Computed values

compound, symmetry, functional, result
Ca2SrO3, Immm, SevenNet-0 (machine-learned potential), shear modulus (Hill average) 30.53 GPa; Young's modulus (Hill average) 81.22 GPa; Poisson's ratio (Hill average) 0.330; longitudinal speed of sound in a polycrystal 5.722 km/s; transverse speed of sound in a polycrystal 2.881 km/s; elastic Debye temperature 379.8 K
SnAg2Ba, R-3m, SevenNet-0 (machine-learned potential), shear modulus (Hill average) 13.41 GPa; Young's modulus (Hill average) 35.81 GPa; elastic constant C11 66.36 GPa; elastic constant C12 34.80 GPa; elastic constant C13 21.41 GPa; elastic constant C33 47.75 GPa
Ga5CuSc3, P-62m, PET-OMat-S (machine-learned potential), shear modulus (Hill average) 50.66 GPa; Young's modulus (Hill average) 126.8 GPa; elastic constant C11 139.6 GPa; elastic constant C12 61.16 GPa; elastic constant C13 56.69 GPa; elastic constant C33 138.1 GPa
Ba2Ge, Fm-3m, DFT-PBEsol, shear modulus (Hill average) 10.22 GPa; Young's modulus (Hill average) 26.64 GPa; elastic constant C11 46.44 GPa; elastic constant C12 10.70 GPa; elastic constant C44 6.90 GPa; Poisson's ratio (Hill average) 0.304
Zn6S2Se3Te, P3m1, Stillinger-Weber (force field), shear modulus (Hill average) 34.73 GPa; Young's modulus (Hill average) 91.80 GPa; elastic constant C11 144.8 GPa; elastic constant C12 70.26 GPa; elastic constant C13 55.14 GPa; elastic constant C33 125.7 GPa
Ni2HfP2, P-3m1, PET-OMAD-S (machine-learned potential), shear modulus (Hill average) 67.60 GPa; Young's modulus (Hill average) 179.4 GPa; elastic constant C11 272.1 GPa; elastic constant C12 126.7 GPa; elastic constant C13 118.4 GPa; elastic constant C33 286.3 GPa
CdPbSe2, R-3m, DFT-PBEsol, shear modulus (Hill average) 24.68 GPa; Young's modulus (Hill average) 65.44 GPa; elastic constant C11 93.99 GPa; elastic constant C12 45.95 GPa; elastic constant C13 49.05 GPa
SnGdO, P4/nmm, MACE-MPA-0 (machine-learned potential), shear modulus (Hill average) 29.36 GPa; Young's modulus (Hill average) 77.74 GPa; elastic constant C11 113.7 GPa; elastic constant C12 54.77 GPa; elastic constant C13 48.13 GPa; elastic constant C33 133.3 GPa
aluminium niobate, F-43m, BLYP, shear modulus (Hill average) 20.44 GPa; Young's modulus (Hill average) 56.92 GPa; elastic constant C11 105.6 GPa; elastic constant C12 79.33 GPa; elastic constant C44 27.49 GPa
La2Zn, P4/mmm, MACE-MPA-0 (machine-learned potential), shear modulus (Hill average) 21.08 GPa; Young's modulus (Hill average) 52.94 GPa; elastic constant C11 58.26 GPa; elastic constant C12 23.36 GPa; elastic constant C13 27.48 GPa; elastic constant C33 52.18 GPa
LaPd5Sn2, I4/mmm, PET-OMAD-S (machine-learned potential), shear modulus (Hill average) 23.49 GPa; Young's modulus (Hill average) 66.25 GPa; highest zone-centre vibration of the computed cell 179.2 cm⁻¹; Poisson's ratio (Hill average) 0.410; longitudinal speed of sound in a polycrystal 3.843 km/s; transverse speed of sound in a polycrystal 1.500 km/s
LiSbTe2, R-3m, PET-OMat-S (machine-learned potential), shear modulus (Hill average) 17.91 GPa; Young's modulus (Hill average) 45.56 GPa; elastic constant C11 65.12 GPa; elastic constant C12 21.87 GPa; elastic constant C13 20.94 GPa; elastic constant C33 46.09 GPa
W3V, Immm, SevenNet-0 (machine-learned potential), shear modulus (Hill average) 37.28 GPa; Young's modulus (Hill average) 107.3 GPa; Poisson's ratio (Hill average) 0.439; longitudinal speed of sound in a polycrystal 4.610 km/s; transverse speed of sound in a polycrystal 1.525 km/s; elastic Debye temperature 206.7 K
NbW2Ta2, I4mm, PET-OMAD-S (machine-learned potential), shear modulus (Hill average) 54.07 GPa; Young's modulus (Hill average) 149.3 GPa; elastic constant C11 287.6 GPa; elastic constant C12 172.2 GPa; elastic constant C13 167.8 GPa; elastic constant C33 283.5 GPa
ScAg2Sb, P4/mmm, PET-OMAD-S (machine-learned potential), shear modulus (Hill average) 37.23 GPa; Young's modulus (Hill average) 97.28 GPa; elastic constant C11 135.0 GPa; elastic constant C12 79.91 GPa; elastic constant C13 58.88 GPa; elastic constant C33 103.2 GPa
K4H3Br, Pmmm, DFT (LDA), shear modulus (Hill average) 10.89 GPa; Young's modulus (Hill average) 27.09 GPa; highest zone-centre vibration of the computed cell 699.2 cm⁻¹; Poisson's ratio (Hill average) 0.244; longitudinal speed of sound in a polycrystal 3.992 km/s; transverse speed of sound in a polycrystal 2.323 km/s
ordered Cs0.5K0.5SbS0.5Se1.5, P1, DFT-PBEsol, shear modulus (Hill average) 5.72 GPa; Young's modulus (Hill average) 14.70 GPa; highest zone-centre vibration of the computed cell 317.6 cm⁻¹; energy of mixing from K2Sb2SSe3 and Cs2Sb2SSe3 in the P1 structure 18.54 meV/atom; Poisson's ratio (Hill average) 0.286; longitudinal speed of sound in a polycrystal 2.181 km/s
Ga3Cu2Sc, P6/mmm, PET-OMat-S (machine-learned potential), shear modulus (Hill average) 50.26 GPa; Young's modulus (Hill average) 127.7 GPa; elastic constant C11 145.0 GPa; elastic constant C12 53.82 GPa; elastic constant C13 59.21 GPa; elastic constant C33 212.2 GPa
InAl3B2As6, P3m1, PET-OMat-S (machine-learned potential), shear modulus (Hill average) 38.35 GPa; Young's modulus (Hill average) 97.74 GPa; elastic constant C11 115.0 GPa; elastic constant C12 46.16 GPa; elastic constant C13 39.96 GPa; elastic constant C33 175.8 GPa
ZnK2O2, I4/mmm, DFT-PBEsol, shear modulus (Hill average) 15.56 GPa; Young's modulus (Hill average) 40.56 GPa; elastic constant C11 47.25 GPa; elastic constant C12 19.87 GPa; elastic constant C13 23.57 GPa
YSc4GaN6, Pmmm, DFT-PBEsol, shear modulus (Hill average) 135.9 GPa; Young's modulus (Hill average) 333.1 GPa; Poisson's ratio (Hill average) 0.226; longitudinal speed of sound in a polycrystal 8.668 km/s; transverse speed of sound in a polycrystal 5.160 km/s
Zn5HgS4Te2, R3, PET-OMAD-S (machine-learned potential), shear modulus (Hill average) 25.75 GPa; Young's modulus (Hill average) 67.78 GPa; elastic constant C11 98.50 GPa; elastic constant C12 46.44 GPa; elastic constant C13 37.32 GPa; elastic constant C33 114.4 GPa
VZr3Ta2N6, P-6m2, PET-OMat-S (machine-learned potential), shear modulus (Hill average) 114.7 GPa; Young's modulus (Hill average) 301.7 GPa; elastic constant C11 472.7 GPa; elastic constant C12 160.7 GPa; elastic constant C13 163.4 GPa; elastic constant C33 533.7 GPa
Ga2Co2Ge, P-3m1, SevenNet-0 (machine-learned potential), shear modulus (Hill average) 36.67 GPa; Young's modulus (Hill average) 101.0 GPa; elastic constant C11 181.7 GPa; elastic constant C12 117.0 GPa; elastic constant C13 101.8 GPa; elastic constant C33 221.5 GPa
Al4CuTa, P4/mmm, MACE-MPA-0 (machine-learned potential), shear modulus (Hill average) 29.42 GPa; Young's modulus (Hill average) 81.20 GPa; elastic constant C11 115.5 GPa; elastic constant C12 113.2 GPa; elastic constant C13 94.53 GPa; elastic constant C33 194.6 GPa
ordered Cd0.5Hg0.25Zn0.25Te, P3m1, PET-OMAD-S (machine-learned potential), shear modulus (Hill average) 14.42 GPa; Young's modulus (Hill average) 38.80 GPa; elastic constant C11 60.41 GPa; elastic constant C12 34.61 GPa; elastic constant C13 27.44 GPa; elastic constant C33 76.61 GPa
RhCaAs, P-6m2, SevenNet-l3i5 (machine-learned potential), shear modulus (Hill average) 19.68 GPa; Young's modulus (Hill average) 54.59 GPa; elastic constant C11 163.3 GPa; elastic constant C12 140.7 GPa; elastic constant C13 53.54 GPa; elastic constant C33 63.89 GPa
ordered HgAs0.25P1.75, P1, hybrid DFT (HSE06), shear modulus (Hill average) 33.79 GPa; Young's modulus (Hill average) 85.69 GPa; highest zone-centre vibration of the computed cell 470.2 cm⁻¹; energy of mixing from HgP2 and HgAs2 in the Pna21 structure 8.235 meV/atom; Poisson's ratio (Hill average) 0.268; longitudinal speed of sound in a polycrystal 4.070 km/s
Ag2HgGeS2TeSe, P1, MACE-MPA-0 (machine-learned potential), shear modulus (Hill average) 10.93 GPa; Young's modulus (Hill average) 29.93 GPa; Poisson's ratio (Hill average) 0.370; longitudinal speed of sound in a polycrystal 3.002 km/s; transverse speed of sound in a polycrystal 1.366 km/s; elastic Debye temperature 152.9 K
AlGaYLa, Amm2, MACE-MPA-0 (machine-learned potential), shear modulus (Hill average) 23.13 GPa; Young's modulus (Hill average) 58.57 GPa; Poisson's ratio (Hill average) 0.266; longitudinal speed of sound in a polycrystal 3.801 km/s; transverse speed of sound in a polycrystal 2.146 km/s; elastic Debye temperature 237.4 K
ZnCuHfMg, F-43m, SevenNet-l3i5 (machine-learned potential), shear modulus (Hill average) 39.04 GPa; Young's modulus (Hill average) 104.1 GPa; elastic constant C11 143.5 GPa; elastic constant C12 83.91 GPa; elastic constant C44 46.78 GPa; Poisson's ratio (Hill average) 0.333
SnY3Sb4, Pm-3m, PET-OMAD-S (machine-learned potential), shear modulus (Hill average) 24.87 GPa; Young's modulus (Hill average) 65.17 GPa; highest zone-centre vibration of the computed cell 165.2 cm⁻¹; Poisson's ratio (Hill average) 0.310; longitudinal speed of sound in a polycrystal 3.811 km/s; transverse speed of sound in a polycrystal 1.999 km/s